GGA-PBEsol predicts that ordered InP0.25As0.5Sb0.25 in P3m1 (P3m1 order with 30% unlike pairs) has an energy relative to the P3m1 ordering with 20% unlike pairs of 0.085 meV atom⁻¹.
LDA gives HfTa2NbN4 in P3m1 (P3m1 order with 10% unlike pairs) (remark: doubtful: it includes the strain energy of another functional's geometry) an energy relative to the P3m1 ordering with 20% unlike pairs of 9.962 meV atom⁻¹.
SevenNet-l3i5 (machine-learned potential) predicts that ordered W0.5Mo0.5SiC2 in P3m1 (P3m1 order with 30% unlike pairs) has an energy relative to the P3m1 ordering with 20% unlike pairs of -1.014 meV atom⁻¹.
SCAN gives Ge2SbGaTe5 in P3m1 (P3m1 order with 30% unlike pairs) (remark: doubtful: it includes the strain energy of another functional's geometry) an energy relative to the P3m1 ordering with 20% unlike pairs of 3.788 meV atom⁻¹.
optB88-vdW predicts that ordered WSe0.5Te1.5 in P-6m2 (P3m1 order with 15% unlike pairs) (remark: doubtful: it includes the strain energy of another functional's geometry) has an energy relative to the P3m1 ordering with 20% unlike pairs of 2.630 meV atom⁻¹.
r²SCAN gives Ge2SbInTe5 in P3m1 (P3m1 order with 40% unlike pairs) (remark: doubtful: it includes the strain energy of another functional's geometry) an energy relative to the P3m1 ordering with 20% unlike pairs of 2.857 meV atom⁻¹.
GGA-PBEsol gives ordered Sc0.25Ga0.25Al0.5N in P3m1 (P3m1 order with 30% unlike pairs) an energy relative to the P3m1 ordering with 20% unlike pairs of 4.557 meV atom⁻¹.
r²SCAN predicts that ordered Mg0.5Cd0.25Zn0.25Te in P3m1 (P3m1 order with 30% unlike pairs) (remark: doubtful: it includes the strain energy of another functional's geometry) has an energy relative to the P3m1 ordering with 20% unlike pairs of 0.935 meV atom⁻¹.